First-principles data

## Mo2ReS5Se in Cm, monoclinic
PBE+D3(BJ) results
calculated bandgap: 0.0 eV

## HfTiGe2Si2 in F222, (110) surface, 4.3 Å film
DFT (r2SCAN) results
density of electronic states g(E) within roughly 0.2 eV on either side of the Fermi level: 0.452 states/eV per atom

## CaCu5-type LaNi5 in P6/mmm, K substituting for La, 25% K
DFT (PBEsol) results
density of electronic states g(E) within roughly 0.4 eV on either side of the Fermi level: 1.165 states/eV per atom
degree of spin polarisation around E<sub>F</sub>: -32.91 %
maximum site-projected spin moment: 0.382 Bohr magnetons

## Fe<sub>3</sub>CoNi<sub>2</sub> in Pmmm, no. 47, Zn dopant on a Ni site (Zn<sub>Ni</sub>), 1 out of 12
PET-OMat-S (machine-learned potential) results
substitution energy: 0.1 eV

## ordered ScGa<sub>0.5</sub>Al<sub>0.5</sub>O<sub>3</sub> in R3, no. 146
r2SCAN+rVV10 results
remark: doubtful
hole effective mass (harmonic mean over directions): 1.078 mₑ

## thortveitite-type YPS (110), slab thickness = 16.3 Å
DFT (PBE) results
γ<sub>surf</sub>: 0.9 J m-2

## Pb<sub>3</sub>SSe<sub>2</sub> (010) in Immm, no. 71, slab thickness = 6.0 Å
PBE0@PBE results
calculated bandgap: 2.7 eV

## Ta3Nb3Sn2 in Pmm2
DFT (PBEsol) results
lattice parameter a: 5.200 Å
lattice parameter b: 5.321 Å
c-axis length: 5.257 Å

## Zr<sub>3</sub>CN (0001) in R-3, no. 148, slab thickness = 21.1 Å
DFT (PBE) results
density of electronic states g(E) within roughly 0.2 eV on either side of the Fermi level: 0.687 states/eV per atom

## ordered GeS<sub>0.5</sub>Se<sub>0.5</sub> in Pmc2<sub>1</sub>, no. 26
GLLB-SC results
hole effective mass (harmonic mean over directions): 1.590 mₑ

## IrNiSi<sub>2</sub>, slab cut parallel to the (010) plane, slab thickness of about 12 Å, indexed in the ordered cell, Ir atoms nearest the surface replaced with Co
DFT (PBE) results
⟨d<sub>NN</sub>⟩: 2.300 Å
height difference Δz between the highest and lowest atoms: 10.44 Å
distance from a substituted site to the nearest host atom in the film: 2.238 Å

## PdPb<sub>2</sub> (101) in I4/mcm, no. 140, slab thickness = 9.1 Å
DFT (PBE) results
work function φ: 3.9 eV